Computed values

- monoclinic zirconia (P2₁/c, #14), Ge–C complex (Ge_Zr–C_O), defect charge +2, O site with CN = 3, C1 point symmetry: HSE06 at r2SCAN's lattice average C–O bond length over 2 bonds to the defect C 1.273 angstrom
- HfO2 (Pca21), C on O's site next to Sc on Hf's site, charge +2, at a 3-fold site of O, C1 symmetry: HSE06 at r2SCAN's lattice average C–O bond length over 2 bonds to the defect C 1.392 angstrom